r²SCAN+rVV10 with HSE06 band edges run on interface between Cu (111) and YOF (0001) finished: n-type barrier height = 3.31 eV
r²SCAN with HSE06 band edges run on ZrNi₂Ga/SiGe (100) interface (remark: this method failed its lab check) finished: n-type barrier height = 0.60 eV, p-type barrier height = 0.43 eV
r²SCAN+rVV10 run on C2/m As₂Te₃ (001) on top of Pbca PdS₂ (001) finished: ideal work of separation = 0.35 J/m^2, shortest nearest-neighbour distance across the interface = 3.07 Å, interface dipole potential = -0.08 eV
HSE06+SOC run on junction between GaSb and In₀.₅Ga₀.₅As₀.₆₂₅Sb₀.₃₇₅ on GaSb(001) finished: conduction-band edge of the second layer above that of the first layer = -0.622 eV, valence-band edge of the first layer above that of the second layer = 0.249 eV, calculated energy gap of the first layer = 0.589 eV, calculated energy gap of the second layer = 0.216 eV
r²SCAN+rVV10 with HSE06 band edges run on Pm-3m MgPd (100)/I23 Bi₁₂SiO₂₀ (100) (remark: this method failed a lab check: a barrier's change between two metals on one substrate) finished: p-type barrier height = 2.77 eV
r²SCAN+rVV10 run on I4/mcm Ir₃Si (001) on top of C2/c Ta₆S (10-1) finished: ideal work of separation = 5.26 J/m^2, shortest nearest-neighbour distance across the interface = 2.28 Å, Φ(film) − Φ(substrate) = 1.53 eV
r²SCAN+rVV10 with HSE06 band edges run on P6₃mc CdSe (11-20)/I4₁/a SrMoO₄ (112) interface finished: valence-band edge of the film above that of the substrate = 2.38 eV, conduction-band edge of the film above that of the substrate = -1.34 eV
DFT-r2SCAN run on crystalline MoTa on amorphous Al2O3 with 2 O/nm² between them (remark: a learned potential made the glass) finished: vacuum WF of the gate electrode with the dielectric removed = 4.776 eV, unrelaxed work of separation = 2.287 J/m^2
r²SCAN+rVV10 run on P-6m2 WN (0001) on top of R-3c GaF₃ (0001) (remark: this method failed a lab check: work of separation) finished: ideal work of separation = 1.94 J/m^2
r²SCAN+rVV10 run on P4/mmm TiAlN₂ (001) [rock salt (100)] on top of R-3m RbLaO₂ (10-14) finished: shortest nearest-neighbour distance across the interface = 1.74 Å, interface dipole potential = 2.33 eV
r²SCAN+rVV10 run on Pnma Ni₂Si (101) on top of R-3m Bi₂Se₃ (0001) finished: shortest nearest-neighbour distance across the interface = 2.29 Å, interface dipole potential = 0.06 eV
r²SCAN+rVV10 run on Cmcm NbB (010) on top of F-43m AlAs (110) finished: shortest nearest-neighbour distance across the interface = 2.56 Å, interface dipole potential = -0.48 eV
r²SCAN+rVV10 run on Pm-3m FeCo (110) on top of Pm-3m BaZrO₃ (100) (remark: this method failed a lab check: work of separation) finished: ideal work of separation = 1.71 J/m^2
DFT-r2SCAN run on Ba₂Ta₂O₇ deposited on Si (remark: a learned potential made the glass; this method failed its lab check) finished: volumetric mass density of the gate dielectric = 6.062 g/cm3, ε∞ of the gate dielectric = 3.246
r²SCAN+rVV10 with HSE06 band edges run on Cmcm NbB (010)/P-4m2 InGaAs₂ (112) [zincblende (110)] (remark: this method failed a lab check: a barrier's change between two metals on one substrate) finished: n-type barrier height = 0.17 eV, p-type barrier height = 0.39 eV
r²SCAN+rVV10 run on Fm-3m ZrO₂ (111) on top of R-3m RbLaS₂ (0001) finished: ideal work of separation = 0.21 J/m^2, shortest nearest-neighbour distance across the interface = 3.06 Å, interface dipole potential = 0.61 eV
r²SCAN+rVV10 with HSE06 band edges run on Fddd TiSi₂ (001)/R-3m KDyS₂ (0001) (remark: this method failed a lab check: a barrier's change between two metals on one substrate; 4f levels left out) finished: n-type barrier height = 2.87 eV, p-type barrier height = 0.29 eV
r²SCAN with HSE06 band edges run on film of crystalline Ti₃HfC₄ on HfO₂, with 7 interfacial O atoms per nm² (remark: a learned potential made the glass; doubtful) finished: p-type barrier height = 4.126 eV
r²SCAN+rVV10 with HSE06 band edges run on P-43m Cu₃NbSe₄ (100)/Pm-3m SrTiO₃ (100) interface finished: valence-band edge of the film above that of the substrate = 1.22 eV, conduction-band edge of the film above that of the substrate = 0.03 eV
r²SCAN+rVV10 with HSE06 band edges run on Ag(111) on CaMoO4(001) (scheelite structure) finished: n-type barrier height = 0.56 eV
r²SCAN+rVV10 run on Cd (0001)–single-layer WSe₂ interface finished: unrelaxed work of separation W_sep = 0.420 J/m^2, vertical separation dz at the interface = 3.36 Å, contact work function = 3.861 eV, shift of the vacuum level caused by the 2D overlayer = 0.115 eV
r²SCAN+rVV10 with HSE06 band edges run on P4/nmm LaCuOSe (102)/Pnma LaYO₃ (100) interface finished: valence-band edge of the film above that of the substrate = 2.55 eV, conduction-band edge of the film above that of the substrate = -1.18 eV
r²SCAN+rVV10 run on P6₃/mmc Nb₂AlC (0001) on top of I-42m Cu₂ZnGeSe₄ (101) (remark: this method failed a lab check: work of separation) finished: ideal work of separation = 3.45 J/m^2
r²SCAN+rVV10 run on TiN(001) on NiGe(111) (MnP structure) finished: ideal work of separation = 1.42 J/m^2, work of adhesion (capped at twice the metal surface energy) = 1.42 J/m^2, Young–Dupré contact angle = 102 °, film–substrate separation = 1.95 Å
r²SCAN+rVV10 run on Pbca HfO₂ (001) on top of P2/c ScTaO₄ (010) finished: ideal work of separation = 2.89 J/m^2, shortest nearest-neighbour distance across the interface = 2.06 Å, interface dipole potential = 0.86 eV
r²SCAN+rVV10 run on Pnma SrZnO₂ (001) on top of P-6m2 InSe (0001) finished: ideal work of separation = 0.46 J/m^2, shortest nearest-neighbour distance across the interface = 2.95 Å, interface dipole potential = 0.02 eV
r²SCAN+rVV10 run on interface between Pd (001) and zinc blende-structured BN (110) finished: film–substrate separation = 1.88 Å
r²SCAN with HSE06 band edges run on film of crystalline CdNb on ZrO₂, with 4.5 interfacial O atoms per nm² (remark: a learned potential made the glass; doubtful) finished: p-type barrier height = 3.97 eV
r²SCAN+rVV10 with HSE06 band edges run on Fm-3m Ir (110)/Cmcm AgCuS (010) (remark: this method failed a lab check: a barrier's change between two metals on one substrate) finished: n-type barrier height = 0.72 eV, p-type barrier height = 0.41 eV
r²SCAN+rVV10 with HSE06 band edges run on P2₁/c Ag₂SiS₃ (001)/Pm-3m BaZrO₃ (100) interface finished: valence-band edge of the film above that of the substrate = 1.70 eV, conduction-band edge of the film above that of the substrate = -0.47 eV
r²SCAN with hybrid band edges run on Sr₀.₉Si₀.₁O₁.₁ deposited on 4H-SiC (remark: a learned potential made the glass; this method failed a lab check: barrier for electrons) finished: conduction-edge offset (insulator relative to the semiconductor) = -0.176 eV
r²SCAN+rVV10 with HSE06 band edges run on interface between Cu (001) and GaPO₄ (01−12) finished: n-type barrier height = 1.55 eV